Calculated properties

[r²SCAN] Mg6Cd2Zn4Te9S3 (Pm) (remark: doubtful: it includes the strain energy of another functional's geometry): E_mix (ref. Mg3CdZn2S6 and Mg3CdZn2Te6, both R3m) = 68.61 meV/atom
[r²SCAN] Mg6Cd2Zn4Te3S9 (Pm) (remark: doubtful: it includes the strain energy of another functional's geometry): E_mix (ref. Mg3CdZn2S6 and Mg3CdZn2Te6, both R3m) = 75.60 meV/atom